Computed values

r2SCAN+rVV10 predicts that the reaction Si-O + H2O → Si-OH + H-O of one molecule with one Si-O bond in OSG network (SiCOH) of composition Si30C10O55H30 with a third as many CH3 groups as silicon atoms (one 1.62 Å bond taken as typical, in a 132° Si–O–Si linkage with 4 O on the attacked Si and 2 Si on the leaving-group O, once the product has formed) (remark: the glass is a bond-switching model) has an interatomic distance from the attacked Si center to the leaving-group O of 3.42 Å, a Si–O distance (attacked atom to the molecule's O) of 1.60 Å, an O(molecule)–H(transferred) distance of 3.23 Å and an interatomic distance between the departing O and the migrating H of 0.97 Å.
r2SCAN+rVV10 predicts that the reaction Si-O + H2 → Si-H + H-O of one molecule with one Si-O bond in fluorinated silica glass (SiOF) at 7 at.% F (simulated as Si36F8O68) (one 1.62 Å bond taken as typical, in a 128° Si–O–Si linkage with 4 O on the attacked Si and 2 Si on the leaving-group O, once the product has formed) (remark: the glass is a bond-switching model) has an interatomic distance from the attacked Si center to the leaving-group O of 3.66 Å, a distance from the molecule-derived attacking H to the attacked Si site of 1.44 Å, an internuclear distance r between the attacking and transferred H atoms of the molecule of 2.87 Å and an interatomic distance between the departing O and the migrating H of 0.97 Å.
r2SCAN+rVV10 predicts that the reaction Si-O + HF → Si-F + H-O of one molecule with one Si-O bond in low-density a-SiO2 (molecular precursor state at one 129° Si–O–Si bridge selected for a low transition state, bond to be broken 1.62 Å, 4 O on the attacked Si, 2 Si on the leaving O) (remark: the glass is a bond-switching model) has an interatomic distance from the attacked Si center to the leaving-group O of 1.62 Å, a Si–F distance (attacked atom to the molecule's F) of 3.49 Å, a F(molecule)–H(transferred) distance of 0.94 Å and an interatomic distance between the departing O and the migrating H of 3.62 Å.
r2SCAN+rVV10 gives the reaction Si-O + H2O → Si-OH + H-O of one molecule with one Si-O bond in p-OSG (SiCOH) with 2 CH3 per 3 Si (cell composition Si27C18O45H54) (at one 1.63 Å bond picked for a low product, with the attacked Si bonded to 3 O and 1 C, and the leaving O to 2 Si at an angle of 160° to the bond, in the product) (remark: the glass is a bond-switching model) an interatomic distance from the attacked Si center to the leaving-group O of 4.17 Å, a Si–O distance (attacked atom to the molecule's O) of 1.64 Å, an O(molecule)–H(transferred) distance of 1.77 Å and an interatomic distance between the departing O and the migrating H of 0.98 Å.
r2SCAN+rVV10 predicts that the reaction Si-O + HBr → Si-Br + H-O of one molecule with one Si-O bond in Si2N2O (amorphous) (once the molecule has reacted with one 1.62 Å bond chosen for a low TS, where the attacked Si had bonds to 2 O and 2 N, and the leaving O to 2 Si with a bond angle of 120°) (remark: a learned potential made the glass; the attacked bond doesn't fully break) has an interatomic distance from the attacked Si center to the leaving-group O of 1.74 Å, a Si–Br distance (attacked atom to the molecule's Br) of 2.40 Å, a Br(molecule)–H(transferred) distance of 2.75 Å and an interatomic distance between the departing O and the migrating H of 1.03 Å.
r2SCAN+rVV10 predicts that the reaction Si-O + HF → Si-F + H-O of one molecule with one Si-O bond in a-SiOₓ (x = 1.5, Si44O66 model) (at one 1.65 Å bond picked for a low product, with the attacked Si bonded to 2 O and 2 Si, and the leaving O to 2 Si at an angle of 153° to the bond, in the product) (remark: the glass is a bond-switching model) has an interatomic distance from the attacked Si center to the leaving-group O of 3.10 Å, a Si–F distance (attacked atom to the molecule's F) of 1.61 Å, a F(molecule)–H(transferred) distance of 3.49 Å and an interatomic distance between the departing O and the migrating H of 0.97 Å.
r2SCAN+rVV10 gives the reaction Si-O + HF → Si-F + H-O of one molecule with one Si-O bond in Si4O5N2 (amorphous) (pre-reaction complex at a representative 1.62 Å Si–O bond, attacked Si coordinated by 4 O, leaving O by 2 Si at 131° to that bond) (remark: a learned potential made the glass) an interatomic distance from the attacked Si center to the leaving-group O of 1.64 Å, a Si–F distance (attacked atom to the molecule's F) of 3.76 Å, a F(molecule)–H(transferred) distance of 0.95 Å and an interatomic distance between the departing O and the migrating H of 1.82 Å.
r2SCAN+rVV10 gives the reaction Si-O + H2O → Si-OH + H-O of one molecule with one Si-O bond in Al2SiO5 (amorphous) (pre-reaction complex at a representative 1.61 Å Si–O bond, attacked Si coordinated by 4 O, leaving O by 2 Si at 144° to that bond) (remark: a learned potential made the glass; other bonds change too) an interatomic distance from the attacked Si center to the leaving-group O of 1.62 Å, a Si–O distance (attacked atom to the molecule's O) of 4.15 Å, an O(molecule)–H(transferred) distance of 0.99 Å and an interatomic distance between the departing O and the migrating H of 4.76 Å.
r2SCAN+rVV10 predicts that the reaction Si-O + H2O → Si-OH + H-O of one molecule with one Si-O bond in amorphous Y2Si2O7 (at one 1.66 Å bond picked as typical, with the attacked Si bonded to 4 O, and the leaving O to 1 Si and 2 Y at angles of 99° and 126° to the bond, in the product) (remark: a learned potential made the glass; other bonds change too) has an interatomic distance from the attacked Si center to the leaving-group O of 3.20 Å, a Si–O distance (attacked atom to the molecule's O) of 1.68 Å, an O(molecule)–H(transferred) distance of 2.86 Å and an interatomic distance between the departing O and the migrating H of 0.99 Å.
r2SCAN+rVV10 gives the reaction Si-O + NH3 → Si-NH2 + H-O of one molecule with one Si-O bond in amorphous SiOCN with 11% H (modelled as Si40O40N18C10H14) (at one 1.62 Å bond picked as typical, with the attacked Si bonded to 3 O and 1 N, and the leaving O to 2 Si at an angle of 120° to the bond, in the product) (remark: the glass is a bond-switching model; the attacked bond doesn't fully break) an interatomic distance from the attacked Si center to the leaving-group O of 1.83 Å, a Si–N distance (attacked atom to the molecule's N) of 1.73 Å, a N(molecule)–H(transferred) distance of 3.35 Å and an interatomic distance between the departing O and the migrating H of 0.99 Å.
r2SCAN+rVV10 gives the reaction Si-O + HCl → Si-Cl + H-O of one molecule with one Si-O bond in P-doped amorphous SiO2 (PSG) with eight Si atoms for every P atom (simulation cell Si32P4O74) (one 1.63 Å bond taken as typical, in a 156° Si–O–Si linkage with 4 O on the attacked Si and 2 Si on the leaving-group O, once the product has formed) (remark: the glass is a bond-switching model) an interatomic distance from the attacked Si center to the leaving-group O of 4.46 Å, a Si–Cl distance (attacked atom to the molecule's Cl) of 2.00 Å, a Cl(molecule)–H(transferred) distance of 2.26 Å and an interatomic distance between the departing O and the migrating H of 0.96 Å.
r2SCAN+rVV10 predicts that the reaction Si-OH + HF → Si-F + H2O of one molecule with one Si-OH bond in amorphous SiO2 with one OH group to six Si (modelled as Si36O75H6) (at one 1.6 Å bond picked for a low product, with the attacked Si bonded to 4 O, and the leaving O to 1 H and 1 Si at an angle of 118° to the bond, with the molecule beside it, before it reacts) (remark: the glass is a bond-switching model) has an interatomic distance from the attacked Si center to the leaving-group O of 1.61 Å, a Si–F distance (attacked atom to the molecule's F) of 3.47 Å, a F(molecule)–H(transferred) distance of 0.95 Å and an interatomic distance between the departing O and the migrating H of 3.82 Å.
r2SCAN+rVV10 predicts that the reaction Si-O + NH3 → Si-NH2 + H-O of one molecule with one Si-O bond in amorphous MgSiO3 (at one 1.61 Å bond picked as typical, with the attacked Si bonded to 4 O, and the leaving O to 1 Si and 3 Mg at angles of 82°, 99° and 113° to the bond, in the product) (remark: a learned potential made the glass; other bonds change too; the attacked bond doesn't fully break) has an interatomic distance from the attacked Si center to the leaving-group O of 1.74 Å, a Si–N distance (attacked atom to the molecule's N) of 1.70 Å, a N(molecule)–H(transferred) distance of 3.70 Å and an interatomic distance between the departing O and the migrating H of 1.03 Å.
r2SCAN+rVV10 predicts that the reaction Si-O + HF → Si-F + H-O of one molecule with one Si-O bond in borosilicate glass with an atomic ratio B:Si = 4:15 (modeled as Si30B8O72) (one 1.63 Å bond taken as typical, in a 124° Si–O–Si linkage with 4 O on the attacked Si and 2 Si on the leaving-group O, once the product has formed) (remark: the glass is a bond-switching model) has an interatomic distance from the attacked Si center to the leaving-group O of 3.88 Å, a Si–F distance (attacked atom to the molecule's F) of 1.60 Å, a F(molecule)–H(transferred) distance of 2.06 Å and an interatomic distance between the departing O and the migrating H of 0.96 Å.
r2SCAN+rVV10 gives the reaction Si-O + HF → Si-F + H-O of one molecule with one Si-O bond in CH2-bridged OSG (SiCOH) with CH2 at 25% of the bridging sites (modeled as Si32C16O48H32) (TS, one representative site with initial d(Si–O) = 1.63 Å and ∠Si–O–Si = 144°, attacked Si neighbors 4 O, leaving O neighbors 2 Si) (remark: the glass is a bond-switching model; the highest of 2 saddles) an interatomic distance from the attacked Si center to the leaving-group O of 2.05 Å, a Si–F distance (attacked atom to the molecule's F) of 1.69 Å, a F(molecule)–H(transferred) distance of 1.77 Å and an interatomic distance between the departing O and the migrating H of 0.97 Å.
r2SCAN+rVV10 predicts that the reaction Si-O + NH3 → Si-NH2 + H-O of one molecule with one Si-O bond in a-SiOₓ (x = 1.75, Si40O70 model) (TS, one representative site with initial d(Si–O) = 1.61 Å and ∠Si–O–Si = 142°, attacked Si neighbors 4 O, leaving O neighbors 2 Si) (remark: the glass is a bond-switching model) has an interatomic distance from the attacked Si center to the leaving-group O of 2.27 Å, a Si–N distance (attacked atom to the molecule's N) of 1.78 Å, a N(molecule)–H(transferred) distance of 1.47 Å and an interatomic distance between the departing O and the migrating H of 1.06 Å.
r2SCAN+rVV10 predicts that the reaction Si-O + H2 → Si-H + H-O of one molecule with one Si-O bond in Si42C10O64 model of amorphous silicon oxycarbide containing 9 at.% carbon and no hydrogen (one 1.61 Å bond taken as typical, in a 129° Si–O–Si linkage with 4 O on the attacked Si and 2 Si on the leaving-group O, once the product has formed) (remark: the glass is a bond-switching model; the attacked bond doesn't fully break) has an interatomic distance from the attacked Si center to the leaving-group O of 2.02 Å, a distance from the molecule-derived attacking H to the attacked Si site of 1.47 Å, an internuclear distance r between the attacking and transferred H atoms of the molecule of 3.12 Å and an interatomic distance between the departing O and the migrating H of 0.99 Å.
r2SCAN+rVV10 predicts that the reaction Si-O + NH3 → Si-NH2 + H-O of one molecule with one Si-O bond in borophosphosilicate glass with three B and two P to 14 Si (modelled as Si28B6P4O75) (at one 1.61 Å bond picked as typical, with the attacked Si bonded to 4 O, and the leaving O to 2 Si at an angle of 150° to the bond, with the molecule beside it, before it reacts) (remark: the glass is a bond-switching model; other bonds change too) has an interatomic distance from the attacked Si center to the leaving-group O of 1.61 Å, a Si–N distance (attacked atom to the molecule's N) of 3.40 Å, a N(molecule)–H(transferred) distance of 1.02 Å and an interatomic distance between the departing O and the migrating H of 2.74 Å.
r2SCAN+rVV10 gives the reaction Si-O + HCl → Si-Cl + H-O of one molecule with one Si-O bond in OSG network (SiCOH) of composition Si22C22O33H66 with as many CH3 groups as silicon atoms (at one 1.65 Å bond picked for a low product, with the attacked Si bonded to 3 O and 1 C, and the leaving O to 2 Si at an angle of 128° to the bond, in the product) (remark: the glass is a bond-switching model) an interatomic distance from the attacked Si center to the leaving-group O of 3.81 Å, a Si–Cl distance (attacked atom to the molecule's Cl) of 2.08 Å, a Cl(molecule)–H(transferred) distance of 2.46 Å and an interatomic distance between the departing O and the migrating H of 0.97 Å.
r2SCAN+rVV10 predicts that the reaction Si-O + H2O → Si-OH + H-O of one molecule with one Si-O bond in amorphous Na2Si2O5 (at one 1.57 Å bond picked for a low transition state, with the attacked Si bonded to 4 O, and the leaving O to 1 Si and 3 Na at angles of 119°, 119° and 120° to the bond, with the molecule beside it, before it reacts) (remark: a learned potential made the glass; other bonds change too) has an interatomic distance from the attacked Si center to the leaving-group O of 1.56 Å, a Si–O distance (attacked atom to the molecule's O) of 3.42 Å, an O(molecule)–H(transferred) distance of 0.97 Å and an interatomic distance between the departing O and the migrating H of 3.17 Å.
r2SCAN+rVV10 predicts that the reaction Si-O + H2O → Si-OH + H-O of one molecule with one Si-O bond in Zn2SiO4 (amorphous) (at one 1.62 Å bond picked for a low transition state, with the attacked Si bonded to 4 O, and the leaving O to 1 Si and 2 Zn at angles of 95° and 142° to the bond, with the molecule beside it, before it reacts) (remark: a learned potential made the glass; other bonds change too) has an interatomic distance from the attacked Si center to the leaving-group O of 1.63 Å, a Si–O distance (attacked atom to the molecule's O) of 3.15 Å, an O(molecule)–H(transferred) distance of 0.99 Å and an interatomic distance between the departing O and the migrating H of 3.11 Å.